| Formula | Symmetry | Functional | Mean electron mass [electron masses] |
|---|---|---|---|
| CsNaSnF6 | P3m1 | LDA | 0.60 |